First-principles data

According to LDA, a (010)-oriented surface of In5 Se1 in Cm (film thickness 7.7 Å) (remark: doubtful: it includes the strain energy of another functional's geometry) has a surface energy σ of 0.48 J m⁻².